| Crystal | Case | Theory | Remark | Result |
|---|---|---|---|---|
| low-density non-crystalline InGaZnO4 (mass density 5.53 g/cm³) | Zn atom (bonded to 4 O; to 3 O without the defect; 2.27 Å from the defect) at interstitial H (charge -1; as a hydroxyl; nearest metals Zn at 2.3 Å, Zn at 2.4 Å, Ga at 3.0 Å, In at 3.0 Å and Zn at 3.0 Å) | DFT-r2SCAN | not checked against measurements; a learned potential made the glass; metals trap two of the electrons, and in HSE06 such forms are almost never as stable as charge +1; includes a lasting rearrangement of the glass; without the cell's charged background, about 0.2 eV higher per unit of positive charge; with the core hole its sign may differ | initial-state Zn 1s core-level binding energy shift relative to the Zn average in the defect-free film -0.10 eV; defect-induced initial-state shift in the Zn 1s binding energy of the same atom -1.21 eV |
| Si | B-Fe pair (B_Si–Fe_i), charge +1, spin 2, about Cs symmetry, nucleus: Si with 4 Si at 2.37 to 2.45 Å and 1 Fe at 2.49 Å, 2.49 Å from the atom with the most spin | DFT-HSE06 | the isotropic part lacks core polarization | ²⁹Si principal hyperfine coupling constant (smallest in magnitude) -3.38 MHz; intermediate-magnitude principal value of the ²⁹Si hyperfine tensor -4.69 MHz; ²⁹Si principal hyperfine coupling constant of largest magnitude -7.25 MHz |
| amorphous Al2O3 with 7.2 OH per nm² | surface O atom (bonded to H and 2 Al; donating an H bond to O; 2.5 Å below the adsorbate-free surface's top heavy atom) beside intact adsorbed WF6, coverage 0.90 per nm² | r2SCAN on r2SCAN+rVV10 geometries | one small patch, and a learned potential made the glass; the surface is metastable, as it has a lower form; a bond of the surface opens | initial-state Bader charge of O (no core hole) -1.56 e; QTAIM charge of O in the presence of the core hole, including the hole's charge -0.91 e |
| 4H-SiC | P interstitial defect (P_i), in the lowest-lying minimum on its diffusion path | DFT-PBEsol | a rival form or path lies close; not checked against measurements | trace of the relaxation volume tensor for q = +3, E_F at the VBM 24.0 Å³; relaxation volume of the defect with charge +3, electron chemical potential at the CBM 24.6 Å³ |
| amorphous MoO3 with 4.1 OH/nm² (model of the native oxide on Mo) | reaction O-H* + SiMe3(NMe2) → O-SiMe3* + HNMe2 (SiMe3(NMe2) = (dimethylamino)trimethylsilane), surface cell area 1.46 nm², p = 10 Pa | transition-state theory on HSE06-D3(BJ)//r2SCAN+rVV10 | r2SCAN+rVV10 missed its lab check on sticking probabilities; a lower, reacted state exists; an electron probably moves on adsorption; from a constrained structure, not a true saddle; one patch of a glass that a learned potential made; the adsorbed molecule is an ion; with estimated vibrations | base-10 logarithm of the per-site net rate in s⁻¹ at 150 °C, assuming no competing reactions 0.0; base-10 logarithm of the per-site net rate in s⁻¹ at 250 °C, assuming no competing reactions -0.6; base-10 logarithm of the per-site net rate in s⁻¹ at 350 °C, assuming no competing reactions -0.9; base-10 logarithm of the per-site net rate in s⁻¹ at 450 °C, assuming no competing reactions -1.2 |
| Mo (110), bare | reaction triazole → C2H2N3* + H* (by C-H scission; triazole = 1,2,4-triazole), surface cell area 1.12 nm², p = 10 Pa | transition-state theory on r2SCAN+rVV10 | this method missed its lab check on sticking probabilities; with estimated vibrations | log10 of the frequency factor for reaction of the adsorbed molecule in s⁻¹ at 250 °C 13.3; log10[k(250 °C)/s⁻¹] for the adsorbed precursor state reacting 5.6 |
| methylated amorphous SiO2 with 2.8 × 10¹⁴ Si-CH3/cm² and 1.4 × 10¹⁴ OH/cm² (SiOCH model) | reaction O-H* + RuCpEt(CO)2 → O-RuEt(CO)2* + CpH (RuCpEt(CO)2 = dicarbonyl(cyclopentadienyl)(ethyl)ruthenium) at a full inhibitor layer of (dimethylamino)trimethylsilane (bound by SiMe3(NMe2) + H* → SiC3H9* + C2H7N; 0.7 per nm²), 1.45 nm² surface unit cell | optB88-vdW//r2SCAN+rVV10 | not checked against measurements; one patch of a glass that a learned potential made; the slab may have a lower form | transition-state level, with the zero of energy at the separated reactants 0.74 eV; activation energy E_a referenced to the adsorbed state 1.57 eV; E_TS(inhibited) − E_TS(uninhibited), each at its best site 0.47 eV; reaction energy with the products still adsorbed, referenced to the separated reactants 0.26 eV; reaction energy to the fully separated products, referenced to the separated reactants 1.24 eV |
| monoclinic HfO2 | O vacancy defect (VO), charge -1, spin 1/2, on the O site with 4 Hf at a mean 2.20 Å, about C1 symmetry, nucleus: O with 3 Hf at 2.02 to 2.10 Å, 2.08 Å from the atom with the most spin | r2SCAN on HSE06 geometries | in a test radical the isotropic part was over 25% off the all-electron value | isotropic hyperfine parameter a for ¹⁷O -6.62 MHz; anisotropic ¹⁷O hyperfine coupling constant b (A∥ = a + 2b) -3.06 MHz |
| chlorine-passivated germanium (001) surface with 2×1 periodicity | reaction GeH4(g) + Cl* → H* + GeH3Cl(g) (exchange with a surface group; the two bonds swap partners) at a surface Sn atom next to Ge, surface cell area 2.56 nm² | rev-vdW-DF2//r2SCAN+rVV10 | not checked against measurements | adsorption energy prior to reaction, negative for binding -0.13 eV; reaction energy with both reactants and products at infinite separation 0.20 eV; reaction energy from separated reactants to adsorbed products, before desorption 0.07 eV; desorption energy of the gaseous product 0.12 eV |
| elementary step HCOO* + * → CO2* + H* on Rh(211) | - | r2SCAN+rVV10//rev-vdW-DF2 | the same calculation in rev-vdW-DF2 missed its lab check; the slab's lower magnetic state isn't used | reaction barrier measured from the adsorbed reactant 1.04 eV |
| polar o-phase (Pca21) Hf0.5Zr0.5O2(001) with CoSi2(110) top and bottom contacts shorted together | ordered-alloy film of 8 cation layers, fluorite-structure CoSi2 strained to the film lattice, monodomain with sharp interfaces, polarization relative to the cubic fluorite phase | r2SCAN+rVV10 | the same calculation in HSE06 missed its lab check | electron barrier height for polarization directed away from the interface 1.65 eV; electron injection barrier at the electrode to which the polarization points 1.76 eV; p-type Schottky barrier with polarisation pointing away from the interface 3.00 eV; Φ_p (P pointing toward the interface) 2.89 eV |
| wurtzite GaN with Mg on 16.7% of the cation sites and Hf on 16.7% of the cation sites | stress-free, one quasi-random Ga32Mg8Hf8N48 cell, uniform polarization reversal through the layered hexagonal structure | HSE06 on r2SCAN+rVV10 geometries | not checked against measurements | ΔE_sw (switching barrier) 235.8 meV per formula unit |